Relaxed structures from a DFT study of an SnS-type monolayer of Ge2SSe (Ge and S above, Ge and Se below)

They can include metastable forms, forms that only their symmetry keeps from distorting, and reference structures, such as a clean host or a free molecule. Many lattices were held, and may come from another functional.

A free-standing sheet (2 Ge, 1 S and 1 Se atoms), relaxed in r2SCAN+rVV10 with the lattice free:
4
Lattice="4.6402 0 0 0 3.6469 0 0 0 17" pbc="T T F"
Ge 2.787 1.823 7.202
Se 4.534 0 7.363
S 2.2 1.823 9.524
Ge 0.603 0 9.798

A free-standing sheet (2 Ge, 1 S and 1 Se atoms), relaxed in r2SCAN+rVV10:
4
Lattice="4.6402 0 0 0 3.6469 0 0 0 17" pbc="T T F"
Se 0.211 0 7.219
Ge 2.531 1.823 7.374
Ge 0.211 0 9.637
S 2.531 1.823 9.658

A free-standing sheet (2 Ge, 1 S and 1 Se atoms), relaxed in r2SCAN+rVV10:
4
Lattice="4.6402 0 0 0 3.6469 0 0 0 17" pbc="T T F"
Ge 2.787 1.824 7.179
Se 4.534 0 7.344
S 2.2 1.823 9.502
Ge 0.603 0 9.78

A free-standing sheet (2 Ge, 1 S and 1 Se atoms), relaxed in r2SCAN+rVV10:
4
Lattice="4.6402 0 0 0 3.6469 0 0 0 17" pbc="T T F"
Ge 2.023 1.823 7.149
Se 0.232 0 7.363
S 2.424 1.823 9.528
Ge 0.805 0 9.848

A free-standing sheet (2 Ge, 1 S and 1 Se atoms), relaxed in r2SCAN+rVV10:
4
Lattice="4.6402 0 0 0 3.6469 0 0 0 17" pbc="T T F"
Se 1.327 0 6.914
Ge 2.72 1.823 8.022
Ge 0.038 0 9.079
S 1.4 1.823 9.985

A free-standing sheet (2 Ge, 1 S and 1 Se atoms), relaxed in r2SCAN+rVV10 with the lattice free:
4
Lattice="3.9487 0 0 0 3.9487 0 0 0 17" pbc="T T F"
Se 0.179 0 7.208
Ge 2.154 1.974 7.328
Ge 0.179 0 9.683
S 2.154 1.974 9.668

A free-standing sheet (2 Ge, 1 S and 1 Se atoms), relaxed in r2SCAN+rVV10 with the lattice free:
4
Lattice="3.9979 0.0256 0 0.0256 3.9979 0 0 0 17" pbc="T T F"
Ge 2.265 2.084 7.287
Se 0.097 3.889 7.25
S 2.068 1.888 9.629
Ge 0.346 0.165 9.721

A free-standing sheet (2 Ge, 1 S and 1 Se atoms), relaxed in r2SCAN+rVV10:
4
Lattice="4.6402 0 0 0 3.6469 0 0 0 17" pbc="T T F"
Ge 2.531 1.888 7.344
Se 0.211 3.518 7.26
S 2.531 1.643 9.623
Ge 0.211 0.245 9.66

A free-standing sheet (2 Ge, 1 S and 1 Se atoms), relaxed in r2SCAN+rVV10 while held at one point of the path of reversal:
4
Lattice="4.6402 0 0 0 3.6469 0 0 0 17" pbc="T T F"
Se 0.395 0 7.224
Ge 2.121 1.823 7.217
S 2.386 1.825 9.624
Ge 0.582 3.646 9.742

A free-standing sheet (2 Ge, 1 S and 1 Se atoms), relaxed in r2SCAN+rVV10:
4
Lattice="4.6402 0 0 0 3.6469 0 0 0 17" pbc="T T F"
Ge 2.277 1.823 7.202
Se 0.529 0 7.363
S 2.861 1.823 9.524
Ge 4.458 0 9.798

A free-standing sheet (2 Ge, 1 S and 1 Se atoms), relaxed in r2SCAN with the lattice free:
4
Lattice="4.7489 0 0 0 3.6404 0 0 0 17" pbc="T T F"
Ge 2.875 1.82 7.221
Se 4.619 0 7.409
S 2.229 1.82 9.536
Ge 0.638 0 9.834

A free-standing sheet (2 Ge, 1 S and 1 Se atoms), relaxed in r2SCAN:
4
Lattice="4.7489 0 0 0 3.6404 0 0 0 17" pbc="T T F"
Se 0.216 0 7.228
Ge 2.59 1.82 7.382
Ge 0.216 0 9.628
S 2.59 1.82 9.653

A free-standing sheet (2 Ge, 1 S and 1 Se atoms), relaxed in r2SCAN:
4
Lattice="4.7489 0 0 0 3.6404 0 0 0 17" pbc="T T F"
Ge 2.875 1.82 7.174
Se 4.62 0 7.36
S 2.229 1.82 9.489
Ge 0.637 0 9.784

A free-standing sheet (2 Ge, 1 S and 1 Se atoms), relaxed in r2SCAN:
4
Lattice="4.7489 0 0 0 3.6404 0 0 0 17" pbc="T T F"
Ge 2.044 1.82 7.145
Se 0.26 0 7.363
S 2.461 1.82 9.529
Ge 0.847 0 9.853

A free-standing sheet (2 Ge, 1 S and 1 Se atoms), relaxed in r2SCAN:
4
Lattice="4.7489 0 0 0 3.6404 0 0 0 17" pbc="T T F"
Se 1.362 0 6.918
Ge 2.762 1.82 8.021
Ge 0.059 0 9.081
S 1.429 1.82 9.98

A free-standing sheet (2 Ge, 1 S and 1 Se atoms), relaxed in r2SCAN with the lattice free:
4
Lattice="3.9658 0 0 0 3.9658 0 0 0 17" pbc="T T F"
Se 0.18 0 7.211
Ge 2.163 1.983 7.328
Ge 0.18 0 9.684
S 2.163 1.983 9.667

A free-standing sheet (2 Ge, 1 S and 1 Se atoms), relaxed in r2SCAN with the lattice free:
4
Lattice="4.0218 0.0289 0 0.0289 4.0218 0 0 0 17" pbc="T T F"
Ge 2.286 2.104 7.284
Se 0.095 3.906 7.257
S 2.075 1.894 9.625
Ge 0.355 0.173 9.724

A free-standing sheet (2 Ge, 1 S and 1 Se atoms), relaxed in r2SCAN:
4
Lattice="4.7489 0 0 0 3.6404 0 0 0 17" pbc="T T F"
Se 0.216 3.485 7.267
Ge 2.59 1.907 7.359
Ge 0.216 0.278 9.645
S 2.59 1.611 9.619

A free-standing sheet (2 Ge, 1 S and 1 Se atoms), relaxed in r2SCAN while held at one point of the path of reversal:
4
Lattice="4.7489 0 0 0 3.6404 0 0 0 17" pbc="T T F"
Se 0.439 0 7.223
Ge 2.153 1.82 7.222
S 2.409 1.821 9.642
Ge 0.611 0 9.751

A free-standing sheet (2 Ge, 1 S and 1 Se atoms), relaxed in r2SCAN:
4
Lattice="4.7489 0 0 0 3.6404 0 0 0 17" pbc="T T F"
Ge 2.307 1.82 7.197
Se 0.562 0 7.38
S 2.95 1.82 9.511
Ge 4.542 0 9.803

A free-standing sheet (2 Ge, 1 S and 1 Se atoms), relaxed in PBEsol with the lattice free:
4
Lattice="4.065 0 0 0 3.8458 0 0 0 17" pbc="T T F"
Se 0.042 0 7.232
Ge 2.307 1.923 7.347
Ge 0.403 0 9.72
S 2.052 1.923 9.701

A free-standing sheet (2 Ge, 1 S and 1 Se atoms), relaxed in PBEsol:
4
Lattice="4.065 0 0 0 3.8458 0 0 0 17" pbc="T T F"
Se 0.185 0 7.228
Ge 2.217 1.923 7.409
Ge 0.185 0 9.708
S 2.217 1.923 9.752

A free-standing sheet (2 Ge, 1 S and 1 Se atoms), relaxed in PBEsol:
4
Lattice="4.065 0 0 0 3.8458 0 0 0 17" pbc="T T F"
Se 0.042 0 7.256
Ge 2.307 1.923 7.371
Ge 0.403 0 9.744
S 2.052 1.923 9.725

A free-standing sheet (2 Ge, 1 S and 1 Se atoms), relaxed in PBEsol:
4
Lattice="4.065 0 0 0 3.8458 0 0 0 17" pbc="T T F"
Se 1.127 0 6.877
Ge 2.444 1.923 7.967
Ge 4.047 0 9.134
S 1.251 1.923 10.022

A free-standing sheet (2 Ge, 1 S and 1 Se atoms), relaxed in PBEsol with the lattice free:
4
Lattice="3.9087 0 0 0 3.9087 0 0 0 17" pbc="T T F"
Se 0.178 0 7.22
Ge 2.132 1.954 7.407
Ge 0.178 0 9.711
S 2.132 1.954 9.758

A free-standing sheet (2 Ge, 1 S and 1 Se atoms), relaxed in PBEsol with the lattice free:
4
Lattice="3.9342 0.0152 0 0.0152 3.9342 0 0 0 17" pbc="T T F"
Se 0.121 3.862 7.238
Ge 2.192 2.014 7.388
Ge 0.303 0.125 9.728
S 2.064 1.886 9.742

A free-standing sheet (2 Ge, 1 S and 1 Se atoms), relaxed in PBEsol:
4
Lattice="4.065 0 0 0 3.8458 0 0 0 17" pbc="T T F"
Se 0.185 3.757 7.24
Ge 2.217 1.963 7.394
Ge 0.185 0.163 9.721
S 2.217 1.808 9.741

A free-standing sheet (2 Ge, 1 S and 1 Se atoms), relaxed in PBEsol while held at one point of the path of reversal:
4
Lattice="4.065 0 0 0 3.8458 0 0 0 17" pbc="T T F"
Se 0.156 0 7.23
Ge 2.235 1.923 7.405
Ge 0.253 0 9.711
S 2.16 1.923 9.75

A free-standing sheet (2 Ge, 1 S and 1 Se atoms), relaxed in PBEsol while held at one point of the path of reversal:
4
Lattice="4.065 0 0 0 3.8458 0 0 0 17" pbc="T T F"
Se 0.185 3.756 7.247
Ge 2.218 1.964 7.402
Ge 0.184 0.163 9.727
S 2.217 1.807 9.747

A free-standing sheet (2 Ge, 1 S and 1 Se atoms), relaxed in LDA with the lattice free:
4
Lattice="4.0114 0 0 0 3.8179 0 0 0 17" pbc="T T F"
Se 0.047 0 7.237
Ge 2.272 1.909 7.352
Ge 0.389 0 9.715
S 2.033 1.909 9.696

A free-standing sheet (2 Ge, 1 S and 1 Se atoms), relaxed in LDA:
4
Lattice="4.0114 0 0 0 3.8179 0 0 0 17" pbc="T T F"
Se 0.182 0 7.236
Ge 2.188 1.909 7.408
Ge 0.182 0 9.707
S 2.188 1.909 9.744

A free-standing sheet (2 Ge, 1 S and 1 Se atoms), relaxed in LDA:
4
Lattice="4.0114 0 0 0 3.8179 0 0 0 17" pbc="T T F"
Se 0.048 0 7.26
Ge 2.271 1.909 7.376
Ge 0.389 0 9.739
S 2.033 1.909 9.72

A free-standing sheet (2 Ge, 1 S and 1 Se atoms), relaxed in LDA:
4
Lattice="4.0114 0 0 0 3.8179 0 0 0 17" pbc="T T F"
Se 1.101 0 6.889
Ge 2.422 1.909 7.955
Ge 3.984 0 9.146
S 1.245 1.909 10.01

A free-standing sheet (2 Ge, 1 S and 1 Se atoms), relaxed in LDA with the lattice free:
4
Lattice="3.8749 0 0 0 3.8749 0 0 0 17" pbc="T T F"
Se 0.176 0 7.229
Ge 2.114 1.937 7.408
Ge 0.176 0 9.71
S 2.114 1.937 9.749

A free-standing sheet (2 Ge, 1 S and 1 Se atoms), relaxed in LDA with the lattice free:
4
Lattice="3.8976 0.0132 0 0.0132 3.8976 0 0 0 17" pbc="T T F"
Se 0.12 3.828 7.246
Ge 2.17 1.994 7.39
Ge 0.296 0.119 9.726
S 2.047 1.871 9.735

A free-standing sheet (2 Ge, 1 S and 1 Se atoms), relaxed in LDA:
4
Lattice="4.0114 0 0 0 3.8179 0 0 0 17" pbc="T T F"
Se 0.182 3.731 7.247
Ge 2.188 1.95 7.395
Ge 0.182 0.156 9.72
S 2.188 1.799 9.734

A free-standing sheet (2 Ge, 1 S and 1 Se atoms), relaxed in LDA while held at one point of the path of reversal:
4
Lattice="4.0114 0 0 0 3.8179 0 0 0 17" pbc="T T F"
Se 0.151 0 7.239
Ge 2.21 1.909 7.405
Ge 0.248 0 9.711
S 2.131 1.909 9.741

A free-standing sheet (2 Ge, 1 S and 1 Se atoms), relaxed in LDA while held at one point of the path of reversal:
4
Lattice="4.0114 0 0 0 3.8179 0 0 0 17" pbc="T T F"
Se 0.182 3.73 7.251
Ge 2.189 1.95 7.399
Ge 0.182 0.157 9.723
S 2.188 1.799 9.736
